{"compound": "diffusion of the pair of substitutional Cu and a vacancy on Si sites along the (110) twin boundary in MnP-type NiSi", "method": "r²SCAN", "remark": "not checked against measurements; a path might leave an antisite behind", "migration barrier along [001] [eV]": 1.68, "migration barrier along [1-10] [eV]": 1.68, "lowest-direction migration energy relative to bulk [eV]": 0.57, "migration barrier in the easiest direction minus the bulk's, plus the segregation energy [eV]": -0.77}
{"compound": "Σ3 (112)[1-10] symmetric tilt grain-boundary diffusion of the substitutional S–vacancy pair, vacancy on Ru sites, in CsCl-type RuAl", "method": "RPBE", "remark": "not checked against measurements; the defect's lowest form includes an antisite, and might come apart; a path might leave an antisite behind", "migration barrier along [1-10] [eV]": 2.20, "migration barrier along [11-1] [eV]": 2.41, "lowest-direction migration energy relative to bulk [eV]": 0.24, "migration barrier in the easiest direction minus the bulk's, plus the segregation energy [eV]": -0.46}
{"compound": "hafnium diboride", "space_group": "P6/mmm", "system": "interstitial Co (Co_i) diffusion", "method": "HSE06 on r²SCAN geometries", "remark": "not checked against measurements; a hybrid on so coarse a k-mesh is unreliable in a metal", "migration energy in the (001) plane [eV]": 1.86}
{"compound": "tantalum nitride", "space_group": "P-62m", "system": "interstitial W (W_i) diffusion", "method": "optB86b-vdW on r²SCAN geometries", "remark": "not checked against measurements", "migration energy in the (001) plane [eV]": 2.11, "activation energy for migration in three dimensions [eV]": 2.39}
{"compound": "interstitial N atom diffusing along the (113) twin boundary of C54-structure TiSi2", "system": "conventional cell with a the shortest and c the longest edge", "method": "RPBE", "remark": "not checked against measurements", "migration barrier along [1-10] [eV]": 1.86, "in-plane diffusion barrier normal to [1-10] [eV]": 1.90, "lowest-direction migration energy relative to bulk [eV]": 1.04, "migration barrier in the easiest direction minus the bulk's, plus the segregation energy [eV]": -0.70}
{"compound": "Zr", "space_group": "P63/mmc", "system": "La migration by the vacancy mechanism, on Zr's site, paired with a vacancy of Zr", "method": "r²SCAN", "remark": "not checked against measurements", "activation energy for migration in three dimensions [eV]": 0.93, "highest transition-state energy among the impurity hops, referenced to the ground-state impurity–vacancy complex [eV]": 0.93, "vacancy–solute binding energy, positive for attraction [eV]": 0.48}
{"compound": "molybdenum monocarbide", "space_group": "P-6m2", "system": "Os diffusing by the vacancy mechanism, on the C sublattice, in a pair with one C vacancy", "method": "optB86b-vdW on r²SCAN geometries", "remark": "not checked against measurements; activation energies built on it missed their lab check", "migration energy in the (001) plane [eV]": 3.15, "upper bound on the barrier to 3D long-range migration, E_m [eV]": 4.47, "highest transition-state energy among the impurity hops, referenced to the ground-state impurity–vacancy complex [eV]": 3.15}
{"compound": "vanadium nitride", "space_group": "P-6m2", "system": "Nb diffusing by the vacancy mechanism, substituting for V, as a complex with a vacant V site", "method": "optB86b-vdW on r²SCAN geometries", "remark": "not checked against measurements; activation energies built on it missed their lab check", "migration energy in the (001) plane [eV]": 2.99, "upper bound on the barrier to 3D long-range migration, E_m [eV]": 3.31, "highest transition-state energy among the impurity hops, referenced to the ground-state impurity–vacancy complex [eV]": 2.97}
{"compound": "zirconium carbide", "space_group": "Fm-3m", "system": "interstitial Ag (Ag_i) diffusion", "method": "RPBE on r²SCAN geometries", "remark": "not checked against measurements", "activation energy for migration in three dimensions [eV]": 2.69, "formation energy of the highest transition state for Ag migration, referenced to bulk Ag [eV]": 9.64, "energy cost of the true interstitial over the most stable form, where it replaces a host atom on its site [eV]": 1.83, "E_m for the direct interstitial mechanism, solute never residing on a host site [eV]": 0.86}
{"compound": "AlSc", "space_group": "Pm-3m", "system": "Zr diffusing by the vacancy mechanism, on the Sc sublattice, in a pair with one Sc vacancy", "method": "PBEsol on r²SCAN geometries", "remark": "not checked against measurements; the whole cell distorts, so it may depend on the cell's size; activation energies built on it missed their lab check", "activation energy for migration in three dimensions [eV]": 1.72, "highest transition-state energy among the impurity hops, referenced to the ground-state impurity–vacancy complex [eV]": 1.72}
{"compound": "AlTa2C", "space_group": "P6_3/mmc", "system": "Ni diffusing by the vacancy mechanism, on the Al sublattice, in a pair with one Al vacancy", "method": "r²SCAN", "remark": "not checked against measurements; a lower path may be missing; activation energies built on it missed their lab check", "migration energy in the (001) plane [eV]": 0.64, "highest transition-state energy among the impurity hops, referenced to the ground-state impurity–vacancy complex [eV]": 0.63}
{"compound": "Ta4N5", "space_group": "I4/m", "system": "interstitial Cr (Cr_i) diffusion", "method": "optB86b-vdW on r²SCAN geometries", "remark": "not checked against measurements; a lower path may be missing", "migration energy along [001] [eV]": 4.76, "upper bound on the barrier to 3D long-range migration, E_m [eV]": 5.34, "formation energy of the highest transition state for Cr migration, referenced to bulk Cr [eV]": 6.10}
{"compound": "zinc-blende gallium arsenide", "system": "interstitial vanadium diffusion, path: the lowest for long-range travel, charge +2", "method": "HSE06", "migration energy barrier [eV]": 1.46}
{"compound": "iridium oxide", "space_group": "P4_2/mnm", "system": "Re diffusing by the vacancy mechanism, on the Ir sublattice, in a pair with one Ir vacancy", "method": "optB86b-vdW on r²SCAN geometries", "remark": "not checked against measurements; a lower path may be missing; activation energies built on it missed their lab check", "activation energy for migration in three dimensions [eV]": 5.36, "highest transition-state energy among the impurity hops, referenced to the ground-state impurity–vacancy complex [eV]": 5.17}
{"compound": "diffusion of the interstitial H along the coincidence interface of Al3Sc(111) with N-terminated TiN(111)", "system": "matched at 1:4 surface cells, rotated by 0°, TiN strained by -3.4% and -3.4%", "method": "RPBE", "remark": "the same calculation in r2SCAN missed its lab check; an idealized interface", "migration barrier along [10-1] [eV]": 0.67, "migration barrier along [-12-1] [eV]": 0.67, "lowest-direction migration energy relative to bulk [eV]": 0.53, "migration barrier in the easiest direction minus the bulk's, plus the segregation energy [eV]": -0.25}
{"compound": "tungsten carbide", "space_group": "P-6m2", "system": "Zn diffusing by the vacancy mechanism, on the W sublattice, in a pair with one W vacancy", "method": "RPBE on r²SCAN geometries", "remark": "not checked against measurements; activation energies built on it missed their lab check", "migration energy in the (001) plane [eV]": 3.08, "upper bound on the barrier to 3D long-range migration, E_m [eV]": 4.06, "highest transition-state energy among the impurity hops, referenced to the ground-state impurity–vacancy complex [eV]": 1.14}
{"compound": "diffusion of the pair of substitutional As and a vacancy on Si sites along the Σ3 (111)[1-10] symmetric tilt grain boundary in diamond-cubic Si", "system": "charge 0", "method": "r²SCAN", "remark": "not checked against measurements", "migration barrier along [1-10] [eV]": 1.17, "migration barrier along [11-2] [eV]": 1.17, "lowest-direction migration energy relative to bulk [eV]": 0.03, "migration barrier in the easiest direction minus the bulk's, plus the segregation energy [eV]": -0.09}
{"compound": "nickel monoaluminide", "space_group": "Pm-3m", "system": "Ru diffusing by the vacancy mechanism, starting from an Ru_Al–V_Al pair, whose minimum-energy arrangement puts Ru on the Ni sublattice", "method": "RPBE on r²SCAN geometries", "remark": "not checked against measurements; a lower, disordered structure isn't counted; an upper bound; activation energies built on it missed their lab check", "activation energy for migration in three dimensions [eV]": 2.06, "highest transition-state energy among the impurity hops, referenced to the ground-state impurity–vacancy complex [eV]": 1.14}
{"compound": "TiN", "space_group": "Fm-3m", "system": "Cd migration by the interstitial mechanism", "method": "r²SCAN", "remark": "not checked against measurements", "activation energy for migration in three dimensions [eV]": 0.51, "formation energy of the highest transition state for Cd migration, referenced to bulk Cd [eV]": 14.83}
{"compound": "titanium trialuminide", "space_group": "I4/mmm", "system": "W diffusing by the vacancy mechanism, starting from an W_Al–V_Al pair, whose minimum-energy arrangement puts W on the Ti sublattice", "method": "r²SCAN", "remark": "not checked against measurements; a lower, disordered structure isn't counted; an upper bound; activation energies built on it missed their lab check", "migration energy in the (001) plane [eV]": 1.65, "upper bound on the barrier to 3D long-range migration, E_m [eV]": 2.31, "highest transition-state energy among the impurity hops, referenced to the ground-state impurity–vacancy complex [eV]": 1.57}
{"compound": "MoP", "space_group": "P-6m2", "system": "Cr migration by the interstitial mechanism", "method": "RPBE on r²SCAN geometries", "remark": "not checked against measurements", "migration energy along [001] [eV]": 1.01, "activation energy for migration in three dimensions [eV]": 1.69, "formation energy of the highest transition state for Cr migration, referenced to bulk Cr [eV]": 5.62}
{"compound": "adsorbed W atom on the Si termination of C11b WSi2(101)", "system": "most stable bulk-truncated termination", "method": "r²SCAN", "remark": "this method missed its lab check on pure metals' adatoms; uses lower magnetic states in which it wasn't relaxed; this ideal face wouldn't be stable in equilibrium", "migration barrier along [010] [eV]": 0.97}
{"compound": "ZrSiO4", "space_group": "I41/amd", "system": "F migration by the vacancy mechanism, path: the lowest for long-range travel, on O's site, paired with a vacancy of O, charge +1", "method": "HSE06", "remark": "not checked against measurements", "migration energy barrier [eV]": 4.26}
{"compound": "trinickel silicide", "space_group": "Pm-3m", "system": "vanadium diffusing by the vacancy mechanism, on the Ni sublattice, in a pair with one Ni vacancy", "method": "RPBE on r²SCAN geometries", "remark": "not checked against measurements; an upper bound; activation energies built on it missed their lab check", "activation energy for migration in three dimensions [eV]": 0.82, "highest transition-state energy among the impurity hops, referenced to the ground-state impurity–vacancy complex [eV]": 0.53}
{"compound": "vanadium aluminum carbide", "space_group": "P6_3/mmc", "system": "interstitial Be (Be_i) diffusion", "method": "PBEsol on r²SCAN geometries", "remark": "not checked against measurements", "migration energy in the (001) plane [eV]": 0.99, "upper bound on the barrier to 3D long-range migration, E_m [eV]": 3.49, "formation energy of the highest transition state for Be migration, referenced to bulk Be [eV]": 2.91}
{"compound": "diffusion of the pair of substitutional Ge and a vacancy on Al sites along the Σ5 (210)[001] symmetric tilt grain boundary in L12 Al3Sc", "method": "PBEsol", "remark": "not checked against measurements", "migration barrier along [001] [eV]": 1.01, "migration barrier along [1-20] [eV]": 1.01, "lowest-direction migration energy relative to bulk [eV]": -0.14, "migration barrier in the easiest direction minus the bulk's, plus the segregation energy [eV]": -1.42}
{"compound": "rhodium silicide", "space_group": "Pnma", "system": "interstitial Be (Be_i) diffusion, b is the shortest and c the longest lattice vector", "method": "r²SCAN", "remark": "not checked against measurements", "migration energy in the (100) plane [eV]": 1.67, "activation energy for migration in three dimensions [eV]": 1.86, "formation energy of the highest transition state for Be migration, referenced to bulk Be [eV]": 1.92}
{"compound": "ditungsten nitride", "space_group": "I4_1/amd", "system": "interstitial Pd (Pd_i) diffusion", "method": "optB86b-vdW on r²SCAN geometries", "remark": "not checked against measurements; the host's order may not be its lowest; a lower, disordered structure isn't counted", "migration energy in the (001) plane [eV]": 2.37, "activation energy for migration in three dimensions [eV]": 2.58, "formation energy of the highest transition state for Pd migration, referenced to bulk Pd [eV]": 7.51}
{"compound": "disilicon dinitride oxide", "space_group": "Cmc2_1", "system": "interstitial Ag (Ag_i) diffusion, path: the lowest for long-range travel along one line, charge 0", "method": "HSE06", "remark": "not checked against measurements", "migration energy barrier [eV]": 0.47, "pressure derivative of the migration barrier, dE_m/dP [Å^3]": 1.3}
{"compound": "tungsten", "space_group": "Pm-3n", "system": "interstitial Cr (Cr_i) diffusion", "method": "RPBE on r²SCAN geometries", "remark": "not checked against measurements; activation energies built on it missed their lab check", "activation energy for migration in three dimensions [eV]": 0.78}
{"compound": "diffusion of the pair of substitutional Si and a vacancy on Cu sites along the (112)[1-10] symmetric tilt grain boundary in θ-CuAl2", "method": "r²SCAN", "remark": "not checked against measurements; a path might leave an antisite behind; a lower path may exist", "migration barrier along [1-10] [eV]": 2.07, "migration barrier along [11-1] [eV]": 1.94, "lowest-direction migration energy relative to bulk [eV]": 0.87, "migration barrier in the easiest direction minus the bulk's, plus the segregation energy [eV]": 0.44}
{"compound": "Nb4N3", "space_group": "I4/mmm", "system": "interstitial vanadium diffusion", "method": "RPBE on r²SCAN geometries", "remark": "not checked against measurements", "activation energy for migration in three dimensions [eV]": 2.46, "formation energy of the highest transition state for V migration, referenced to bulk V [eV]": 7.45}